[ωB97M-V/SMD//B3LYP-D4] the second transition state in the aqueous cleavage of the Ge-N bond of Ge(OH)3-NH2 (a cluster model of the oxidised surface of a nitride of Ge) by H2O2 (keeping its O-O bond), 3 further explicit waters, etchant at 1 mol/L, associative path; at this point: Ge-O forms: Wiberg bond index of the Ge–N bond to the leaving group = 0.51, partial charge on the central Ge from IAO population analysis = 1.70 e, leaving-nitrogen IAO charge = -0.75 e, Wiberg index of the developing Ge···O bond = 0.05
[RPBE on rescaled rev-vdW-DF2 geometries] In in place of one Cu atom in the top plane of the Cu(100) surface (remark: the same calculation in rev-vdW-DF2 missed its lab check on pure metals): ΔE_sub (In from InH3(g) − 3/2 H2(g), Cu to Cu(s)) = -2.31 eV, segregation energy relative to the equivalent site 5.4 Å below the surface (negative if this site is favored) = -0.95 eV
[LDA] polar orthorhombic (Pca21) ZrO2 with Sr on 6.25% of the cation sites and Mo on 6.25% of the cation sites, stress-free, one quasi-random Zr28Sr2Mo2O64 cell, single domain, axis 1 the long one and 3 along the polarization as counted from fluorite (remark: not checked against measurements): e31 = -1.75 C/m2, e32 = -1.92 C/m2, e15 = -0.18 C/m2, e24 = 0.94 C/m2
[optB88-vdW//rev-vdW-DF2] the reaction Ru(dmbd)(CO)* → Ru(dmbd)* + CO* on Ru(10-11), dmbd: 2,3-dimethylbutadiene (remark: this method puts whole depositions too far uphill): energy change of the surface reaction, each species adsorbed on its own = -0.02 eV
[r2SCAN] N-terminated rock-salt TiN(111) / MnP-type NiSi(010) junction, stacking from bottom to top, 15:4 coincidence cell, strain ≤ 3%, close-packed rows rotated by 6° from one crystal to the next (remark: an idealized interface): bottom TiN net charge per area (Bader partitioning) = -8.3 e/nm², net Bader charge per unit area of the upper NiSi = 8.3 e/nm²
[r2SCAN on r2SCAN+rVV10 geometries] bare amorphous InGaZnO4, C atom (in C6H15O3Si; bonded to 2 H, O and C; one of 3 alike) of reacted Si(OEt)4 (split into C6H15O3Si (on O and Zn) and C2H5O (on Zn)), coverage 0.86 per nm² (remark: one small patch, and a learned potential made the glass; other products may be lower): ground-state QTAIM charge of C = 0.56 e, C Bader charge (core-hole state, incl. hole charge) = -0.57 e, Bader electron gain ΔN of the adsorbate in response to core ionization (overestimates the transferred charge) = 0.13, initial-state ΔBE(C 1s) range across like atoms (max − min) = 0.30 eV
[PBE0-D3(BJ)//ωB97X-D3(BJ)] gaseous C2H, name: ethynyl radical (remark: not checked against measurements): IP_vert = 11.54 eV, vertical electron affinity (VEA) = 2.84 eV, vertical detachment energy of the anion = 2.99 eV
[ωB97M-V//r2SCAN+rVV10] Si(100)-(2×1) slab fully H-capped at the dimers, one H per dimer atom, etch step (*Si)Si(OH)3 + HF(g) → *SiH + SiF(OH)3(g) (HF breaking the last Si-Si back bond; once the site has reacted with 2 H2O), surface area of 1.18 nm² per cell (remark: r2SCAN+rVV10 missed its lab check on barriers): barrier height measured from the adsorbed state = 1.63 eV, transition state energy with respect to the separated reactants = 1.19 eV, backward barrier from the adsorbed product state = 3.19 eV
[TASK on r2SCAN geometries] 4H-SiC:B (P63mc, [B] = 1.0×10²¹ cm⁻³, 2.08% of C sites), ordered array of neutral impurities on quasi-cubic (k) sites, 4 nearest-neighbor Si, pure host's r2SCAN lattice, local symmetry 3m, spin-orbit coupling neglected (remark: the same calculation in HSE06 missed its lab check; another form is close in energy, and other methods may prefer it; the mass is rough, as the band is strongly mixed): free-hole optical mass m_opt = 1.38 m0, unscreened plasma frequency = 1.00 eV
[r2SCAN + Landauer transport] solute N at the Σ11 (113) [1-10] symmetric tilt boundary of a bcc Mo bicrystal, interstitial site, solute coverage 3.04 atoms/nm² (remark: this method missed its lab check on pure metals' clean boundaries; may not be converged): excess specific resistance relative to the clean boundary = 0.074 fΩ m², Sharvin-corrected specific resistance = 0.931 fΩ m², mean electron reflectivity = 53.2 %, area-normalized Landauer conductance = 0.5711 ×10¹⁵ S/m²
[transition-state theory on optB88-vdW//r2SCAN+rVV10] non-crystalline SiO2 with 4.1 surface OH groups per square nanometer, bis(cyclopentadienyl)cobalt adsorbed on a full inhibitor layer of (dimethylamino)trimethylsilane (bound by SiMe3(NMe2) + H* → SiC3H9* + C2H7N; 2.8 per nm²), less one molecule per cell,, surface cell area 1.45 nm², p = 10 Pa (remark: not checked against measurements; one patch of a glass that a learned potential made; the slab has a lower form; with estimated vibrations): log10 of the equilibrium fractional coverage by the intact molecule at 250 °C, ignoring reactions = -4.0
[HSE06//r2SCAN+rVV10] fluorinated ZnO(10-10) (wurtzite, rearranged, with F) + 4.5 adsorbed HF per nm², reaction HF(g) → HF(surface, split or whole), surface area of 1.34 nm² per cell (remark: not checked against measurements; a rebuilt layer, which a real surface needn't reach): average ΔE of reaction over the coverage range from zero to the present coverage = -0.92 eV, mean ΔE_rxn from 3.0 nm⁻² up to this coverage = -0.80 eV
[PBE0-D3(BJ)] gas-phase reaction GaH2(OiPr) → GaH + iPrOH (remark: not checked against measurements): enthalpy of reaction at 298 K = 127.8 kJ mol⁻¹, ΔS of reaction at T = 298 K and p = 1 bar = 145 J/(mol K)
[transition-state theory on ωB97M-V//r2SCAN+rVV10] 4H-SiC(0001), with one OH on each top Si atom, reaction O-H* + Hf(NMe2)4 → O-Hf(NMe2)3* + HNMe2 (first ligand exchange), A = 0.98 nm² per surface cell (remark: r2SCAN+rVV10 missed its lab check on barriers; a barrierless path may exist; a lower path may exist; on the hexagonally stacked one of this polytype's two terraces): common logarithm of the rate constant in s⁻¹ for the adsorbed reactant to cross the barrier at 100 °C = 10.7, common logarithm of the rate constant in s⁻¹ for the adsorbed reactant to cross the barrier at 200 °C = 11.1, common logarithm of the rate constant in s⁻¹ for the adsorbed reactant to cross the barrier at 300 °C = 11.4, common logarithm of the rate constant in s⁻¹ for the adsorbed reactant to cross the barrier at 400 °C = 11.6
[rev-vdW-DF2] the reaction Ta(NH)* → Ta* + NH* on N-terminated ε-TaN(10-11) (remark: the saddle has no imaginary mode on a rigid slab; the barrier may be far too high, as the path may not begin at the reactant's lowest pose): TS Ta···N distance (bond cleavage) = 3.24 angstrom, net QTAIM charge on the adsorbate in the transition state = -0.24 e, zero-point energy correction to the forward activation energy = -0.02 eV
[r2SCAN+rVV10] amorphous WO3 with 4.1 OH/nm² (model of the native oxide on W), MoO2Cl2 adsorbed on a full inhibitor layer of acetic acid (bound by AcOH + OH* → C2H3O2* + H2O; 3.4 per nm²), less one molecule per cell,, A = 1.46 nm² per cell (remark: not checked against measurements; one patch of a glass that a learned potential made): non-dissociative adsorption energy (negative if bound) = -0.82 eV
[HSE06] amorphous SiO2 on rutile SnO2(101), O atom (bonded to 1 Si at 1.62 Å and 2 Sn at 2.10 to 2.19 Å; at the interface) in a stack (remark: one small model of the interface): oxygen partial atomic charge (IAO scheme, ground state) = -0.90 e
[HSE06 + a hydrogenic model with r2SCAN's band mass] zinc-blende AlAs (space group F-43m), K(i) center (remark: a lower state may be missing; this method missed its lab check): trap level Et − Ev (+/0) = 2.05 eV, trap depth Ec − Et (+/0) = 0.04 eV
[rev-vdW-DF2 on r2SCAN+rVV10 geometries] one Al atom on defect-free freestanding single-layer 1H-MoTe2 (remark: not checked against measurements): barrier to cross the sheet from its most stable binding site = 1.84 eV
[PBEsol on HSE06 geometries] m-HfO2, (H(i)–O(i)) defect complex, charge 0, spin 1/2, about C1 symmetry, nucleus: Hf with 7 O at 2.03 to 2.26 Å, 2.19 Å from the atom with the most spin (remark: this charge is never the stable one; the isotropic part lacks core polarization): isotropic component of the ¹⁷⁷Hf hyperfine tensor = -11.9 MHz, axial part (A∥ − A_iso)/2 of the ¹⁷⁷Hf hyperfine tensor = -0.53 MHz
[r2SCAN+rVV10] amorphous phase of HfSiO4, reaction Hf-O + HCl → Hf-Cl + H-O of one molecule with one Hf-O bond, at one 2.16 Å bond picked as typical, with the attacked Hf bonded to 7 O, and the leaving O to 1 Si and 2 Hf at angles of 91° and 137° to the bond, at the transition state (remark: a learned potential made the glass; the attacked bond doesn't fully break): partial charge of the attacked hafnium from Bader analysis = 2.63 e, atoms-in-molecules (AIM) net charge of the leaving oxygen = -1.45 e, Bader charge of the chlorine from the molecule = -0.57 e, net Bader charge on the transferring H = 0.51 e
[rev-vdW-DF2 with HSE06 band edges] zinc-blende InP (space group F-43m), Au(i) center, μi = μi(pure element) for every species (remark: a lower state may be missing; not checked against measurements): defect formation energy with EF halfway between the VBM and CBM = 1.82 eV, thermodynamically stable charge state at EF = E_VBM + Eg/2 = 1 e
[rev-vdW-DF2//r2SCAN+rVV10] pristine W(110), reaction Mo(CO)6 → Mo(CO)6* (between the inhibitors) at a full inhibitor layer of bis(dimethylamino)dimethylsilane (bound by SiMe2(NMe2)2 → SiC4H12N* + C2H6N*; 1.3 per nm²), A = 1.48 nm² per cell (remark: not checked against measurements; the inhibitors move aside, over an unknown barrier; the top may be a constrained point on the way into the layer): ETS relative to the separated reactants = 0.12 eV, barrier height measured from the adsorbed state = 0.48 eV
[r2SCAN-D4/SMD//B3LYP-D4] aqueous cleavage of the Si-O bond of Si(OH)-O at a corner of the cube Si8O12, whose other corners bear H (a cluster model of SiO2) by OH⁻, 3 additional explicit water molecules, 1 M etchant, associative mechanism (remark: this method missed its lab check): Gibbs free energy of association of the separated reactants into the reactant complex at 25 °C = -23.2 kJ mol⁻¹, first transition-state free energy with respect to infinitely separated reactants (silicon–oxygen bond formation and hydrogen transfer, 25 °C) = 44.5 kJ mol⁻¹, ΔG of the adduct intermediate with respect to the separate reactants at 25 °C = 7.3 kJ mol⁻¹, G_rel(TS2) at 25 °C (Si–O bond rupture, isolated reactants = 0) = 28.3 kJ mol⁻¹, ΔG of the product complex vs. separated reactants (25 °C) = -33.6 kJ mol⁻¹
[HSE06 on r2SCAN geometries] amorphous multicomponent oxide with In, Ga and Zn cations in a mole ratio of 1:3:6, O atom (neighbours Ga at 1.90 Å (which has 4 O), Zn at 1.96 Å (3 O), Zn at 2.03 Å (5 O), Zn at 2.07 Å (3 O); 2.93 Å from the defect) at an O vacancy (charge 0; the missing O was bonded to 1 Ga and 3 Zn; nearest metals Ga at 1.6 Å, Zn at 1.6 Å, Zn at 1.9 Å, Zn at 2.5 Å and Zn at 3.3 Å) (remark: such values missed their lab check; a learned potential made the glass): ¹⁷O quadrupolar coupling constant C_Q = 3.22 MHz, asymmetry parameter η of the electric field gradient tensor = 0.73
[LAK on r2SCAN geometries] amorphous multicomponent oxide with In, Ga and Zn cations in a mole ratio of 1:2:1, In atom (bonded to 5 O; 3.01 Å from the defect) at an O vacancy holding two H (charge 0; as two H on metals; the missing O was bonded to 1 Ga and 3 Zn; nearest metals Zn at 1.7 Å, Zn at 1.9 Å, Zn at 1.9 Å, Ga at 2.4 Å and In at 3.5 Å) (remark: such values missed their lab check, which had only other elements; a learned potential made the glass; includes a lasting rearrangement of the glass): ¹¹⁵In nuclear quadrupole coupling constant (C_Q) = -288 MHz
[r2SCAN+rVV10] clean NiAl(110), O atom (bonded to C, and to Al of the surface) of intact adsorbed HCOOH, surface concentration Γ = 1.08 nm⁻²: interatomic distance between bonded O and C atoms = 1.35 angstrom, O–Al bond length to the surface = 1.80 angstrom, vertical offset Δz from the highest non-H atom of the pre-adsorption surface = 1.8 angstrom
[r2SCAN on r2SCAN+rVV10 geometries] amorphous SiOCN with 11% H (modelled as Si40O40N18C10H14), one triplet O2 molecule, at one cell's lowest site, centred 2.77 Å from the nearest atom of the undisturbed glass, closest contact O to H 2.52 Å (remark: not checked against measurements; the glass is a bond-switching model; the search can miss sites where the gas takes an electron or reacts): E_sol (vs. free gas, < 0 if bound) = -0.11 eV
[B3LYP-D4/C-PCM with no outer waters] VO2(C2H4NO2)(OH)⁻ (aq), distorted trigonal bipyramidal, singlet, ligand bound by 1 amine N and 1 carboxyl O; ligand, in any protonation state: glycinate: r(O–H) for the most positive H = 0.970 angstrom, zero-point vibrational energy = 237.0 kJ mol⁻¹, co-ordination number of the vanadium centre = 5
[ωB97M-V/C-PCM//B3LYP-D4] the aqueous reaction H2O2 + SiH2(GeH3)2 → SiH2(OOH)(GeH3) + GeH4, undissociated molecules at 1 mol/L in pure water, no explicit solvent (remark: checked against only a few measurements): reaction Gibbs energy ΔrG at 25 °C = -46.9 kJ mol⁻¹
[r2SCAN+rVV10] chlorinated (0001) surface of α-Al2O3 bearing 5.1 terminal chlorine atoms and 5.1 bridging OH groups per square nanometer, etch step *AlCl + *O + HF(g) + HF(g) → *AlCl-F + *O-H + HF(g) (HF splitting its H-F bond over AlCl and O, with a second HF as the proton's relay), simulation cell of 1.37 nm² (remark: not checked against measurements; a higher saddle may lie on the way; the saddle covers only a later part of the step; the saddle covers only part of the step): backward barrier from the surface-bound products = 0.34 eV
[rev-vdW-DF2] surface reaction Al(C2H5)3F_ads → Al(C2H5)3_ads + F_ads on RhAl(110), Al/Rh termination (remark: this method puts whole depositions too far uphill; a bond is so stretched that an adsorbate may be little more than its pieces): energy change of the surface reaction, each species adsorbed on its own = 0.52 eV